Computed values

(100) CHf3Sb surface (Cmcm, no. 63), 5.2 Å slab; HSE06; calculated energy gap 0.00 eV